near-interface N_O in an a-Al2O3/a-InGaZn4O7 stack, interface 1, depth 5.2 Å into a-Al2O3, 3 aluminum neighbors; hybrid DFT (HSE06) (remark: one site in one model; a metastable level; this method missed its lab check; includes rebonding); vertical trap level ET − EV(a-InGaZn4O7) for charge -1 → 0 0.14 eV; reorganisation energy released in charge state 0 after vertical charge transition from -1 1.90 eV; mass-weighted distortion ΔQ (0/-1) 4.7 amu^½ Å